Simulation summary

| Formula | Case | Functional | Result |
|---|---|---|---|
| the product complex of the gas-phase ligand exchange SiH3N(CH3)2 + In(CH3)3 → SiH2(CH3)(N(CH3)2) + InH(CH3)2 | singlet | ωB97X-D3(BJ) | Si–H separation for the bond that undergoes scission in the reaction 3.20 Å; Mayer bond order for the silicon–hydrogen bond that undergoes cleavage in the reaction 0.03; In–C separation for the bond that undergoes scission in the reaction 3.68 Å; Mayer bond order for the indium–carbon bond that undergoes cleavage in the reaction 0.00; separation of the silicon and carbon atoms between which the reaction forms a bond 1.86 Å; Si-C MBO (bond formed on reaction) 1.15 |
| third transition state in the aqueous cleavage of the Si-H bond of Si(SiH3)3-H (a cluster model of silicon) by OH⁻ | 2 further explicit waters, etchant at 1 mol/L, associative path; at this point: H transfer | B3LYP-D4/C-PCM | internuclear distance of the scissile Si–H bond to the leaving group 3.363 Å; magnitude of the unstable-mode frequency 1061 cm-1 |
| gas-phase metathesis SiH2(CH3)(N(CH3)2) + Al(CH3)3 → SiH(CH3)2(N(CH3)2) + AlH(CH3)2 | - | ωB97X-D3(BJ) | internuclear separation of the reacting Si–H bond in the first reactant 1.49 Å; first-reactant Mayer bond order for the Si–H bond that undergoes reaction 0.95; Hirshfeld charge q_Si in reactant 1 0.36 e; r(Al-C) for the reacting bond of reactant 2 1.96 Å; Al–C Mayer bond order in the second reactant (reacting bond) 1.05; Hirshfeld charge of the aluminum atom in the second reactant 0.59 e |
| first transition state in the aqueous oxidation of the Si-H bond of Si(SiH3)2(OH)-H (a cluster model of silicon) by H2O2 with HF | 3 further explicit waters, etchant at 1 mol/L, its parts already together, multistep oxidation; at this point: Si-O forms and H transfer | B3LYP-D4/C-PCM | internuclear distance of the scissile Si–H bond to the leaving group 1.491 Å; magnitude of the unstable-mode frequency 147 cm-1; Si···O distance for the bond being formed 1.968 Å; bond angle between the attacking and departing groups 80 degrees |
| first transition state in the aqueous oxidation of the Si-H bond of SiH2(CH3)-H (a cluster model of hydrogen-rich SiC or SiCO) by peracetic acid | 3 further explicit waters, etchant at 1 mol/L, multistep oxidation; at this point: Si-O forms | B3LYP-D4/C-PCM | internuclear distance of the scissile Si–H bond to the leaving group 1.486 Å; magnitude of the unstable-mode frequency 84 cm-1; Si···O distance for the bond being formed 2.455 Å; bond angle between the attacking and departing groups 71 degrees |
| gas-phase protonolysis TS for SiHI2N(CH3)2 + HI → SiI3N(CH3)2 + H2 | on the singlet surface | ωB97X-D3(BJ) | d(Si–H) of the breaking bond 1.73 Å; Mayer bond order of the breaking Si–H bond 0.38; d(H–I) of the breaking bond 2.07 Å; Mayer bond order of the breaking H–I bond 0.26; incipient Si–I bond distance 2.97 Å; Mayer bond order (MBO) of the Si–I bond being formed 0.56 |
| the gas-phase abstraction SiH(N(CH3)2)3 + F → Si(N(CH3)2)3 + HF | - | ωB97X-D3(BJ) | internuclear separation of the reacting Si–H bond in the first reactant 1.49 Å; first-reactant Mayer bond order for the Si–H bond that undergoes reaction 0.97; Hirshfeld charge q_Si in reactant 1 0.41 e |
| transition state in the aqueous cleavage of the Si-H bond of SiH3-H by water (helped by H3PO4) | 3 further explicit waters, etchant at 1 mol/L, direct path with no adduct; at this point: Si-O forms, Si-H breaks and 4 H transfers | B3LYP-D4/C-PCM | internuclear distance of the scissile Si–H bond to the leaving group 1.704 Å; magnitude of the unstable-mode frequency 872 cm-1; Si···O distance for the bond being formed 1.922 Å; bond angle between the attacking and departing groups 176 degrees |